Simulation summary

* Y3AgGa3 intermetallic (space group C2/m): r2SCAN meta-GGA small-sphere absorption in water over the 400–700 nm range 22 μm²/μm³, small-sphere absorption in water over the 700–1350 nm range 6.5 μm²/μm³
* Ni2PtZn4 (space group I4/mmm): r2SCAN meta-GGA computed SOC-corrected band gap 0.00 eV
* Zn2Fe7O12 (space group I41/amd): r2SCAN+U ⟨V_Bader⟩(Zn) 10.8 Å^3, ⟨V_Bader⟩(Fe) 8.1 Å^3, ⟨V_Bader⟩(O) 12.5 Å^3
* YNi3Ge2 (yttrium nickel germanide) (space group C2/m): r2SCAN meta-GGA Y 4d partial density of states at the Fermi level per eV per Y atom 0.48, Ni 3d partial density of states at the Fermi level per eV per Ni atom 0.54, Ge 4s partial density of states at the Fermi level per eV per Ge atom 0.023, Ge 4p partial density of states at the Fermi level per eV per Ge atom 0.33
* Ti2Mn2LaSr3O12 (space group R-3m): HSE06 hybrid DFT computed direct band gap 1.97 eV
* SrAgVTe3 (strontium silver vanadium telluride) (space group P21/m): r2SCAN+rVV10 electron occupation of the 5p subshell per tellurium atom 4.8, mean energy of the filled tellurium 5p states measured from the Fermi level -2.58 eV
* FrCmSe4 (space group P4/nbm): r2SCAN+rVV10 hole effective mass in the ab plane 0.40 m0
* Cs2Cd3ZnF12 (cesium cadmium zinc fluoride) (space group R-3m): r2SCAN meta-GGA distance between the nearest zinc and fluorine atoms 1.93 angstrom, distance between the nearest cadmium and fluorine atoms 2.16 angstrom, distance between the nearest cesium and fluorine atoms 3.29 angstrom
* PdZr3S6 (space group R-3): r2SCAN meta-GGA mean Bader charge on palladium atoms 0.31 e, mean Bader charge on zirconium atoms 2.10 e, mean Bader charge on sulfur atoms -1.10 e
* Nb3Be2 intermetallic (space group P4/mbm): r2SCAN meta-GGA plasma frequency 4.47 eV, rms Fermi velocity ⟨v_F²⟩^(1/2) 3.63 ×10⁵ m/s, bulk resistivity × electron mean free path 9.42 ×10⁻¹⁶ Ω m², minimum unscreened plasma frequency 4.01 eV, Drude plasma energy (maximum over directions) 5.27 eV, resistivity scaling figure of merit ρλ for the best axis 7.47 ×10⁻¹⁶ Ω m²
* ordered Hf0.5Zr0.5Al (space group P4/mmm): r2SCAN meta-GGA volume 19 Å³/atom
* Ra4AsBr4 (space group C2/m): r2SCAN+rVV10 volume 44 Å³/atom